Calculated properties

At the r2SCAN+rVV10//rev-vdW-DF2 level, the NiSi(010) surface step CH₃CH(CH₂)NCHCH(ad) → CH₃CH(CH)NCHCH(ad) + H(ad) (Ni/Si-terminated, cell edges b < a < c) (remark: not checked against measurements) shows a reaction energy relative to isolated adsorbed species, without coadsorbate interactions of 0.48 eV.
According to rev-vdW-DF2, the reaction AlH(CH3)2* → AlH(CH3)* + CH3* on Al/Ir-terminated IrAl(110) precovered with 15.6 Ir per nm² (1.02 nm² cell) (remark: this method puts whole depositions too far uphill; a bond is so stretched that an adsorbate may be little more than its pieces; a pose with a barely broken bond is lower; an adsorbed state may be short-lived; it may split as it lands) has a reaction energy relative to isolated adsorbed species, without coadsorbate interactions of -0.74 eV.
At the rev-vdW-DF2 level, cyclo[CH₂CH₂CH₂CH₂CH₂CH]* → cyclo[CH₂CH₂CH₂CH₂CHCH]* + H* on the Si/Ti-terminated C54-TiSi₂(131) surface (axes a < b < c) (remark: not checked against measurements) shows a reaction energy relative to isolated adsorbed species, without coadsorbate interactions of 0.35 eV.
According to r2SCAN+rVV10//rev-vdW-DF2, Co(tmeda)Cl₂* + Al* → Co(tmeda)Cl* + AlCl* over Co(0001) (tmeda: tetramethylethylenediamine) (remark: this method puts whole depositions too far uphill; a bond is so stretched that an adsorbate may be little more than its pieces; a pose with a barely broken bond is lower) has a reaction energy relative to isolated adsorbed species, without coadsorbate interactions of -0.42 eV.
According to r2SCAN+rVV10, the etch step (*Si)2(*SiH)SiH + Br(g) → (*Si)2(*SiH)Si• + HBr(g) (Br• taking H) on H-Si(100) surface (2×1, 1 H on each dimer atom) (1.18 nm² supercell) (remark: not checked against measurements; the product is barely a minimum; without the halogen atom's spin-orbit coupling) has a reaction energy before product desorption (relative to isolated reactants) of -0.81 eV.
At the rev-vdW-DF2 level, the reaction HCOOH* → CHOH* + O* on Mo(110) precovered with 2.9 (CH3)3CN per nm² (1.75 nm² cell) (remark: not checked against measurements) shows a reaction energy relative to isolated adsorbed species, without coadsorbate interactions of -1.42 eV.
At the RPBE//rev-vdW-DF2 level, the reaction Ir(hfac)(CO)2* + O* → Ir(hfac)(CO)* + CO2* on Ir(100) (hfac: hexafluoroacetylacetonate) (remark: this method puts whole depositions too far uphill; a bond is so stretched that an adsorbate may be little more than its pieces) shows a reaction energy relative to isolated adsorbed species, without coadsorbate interactions of 0.34 eV.
According to HSE06-D3(BJ)//r2SCAN+rVV10, the etch step Cl2(g) → Cl (on 1 O and 1 Ti) + Cl (on 1 Ti), with the surface's Ti-O parted (Cl2 breaking its Cl-Cl bond) on adsorbate-free anatase TiO₂(001) (surface unit cell of 1.28 nm²) (remark: not checked against measurements; the surface is metastable, as it has a lower form) has a reaction energy from the separated reactants to the product of -1.35 eV.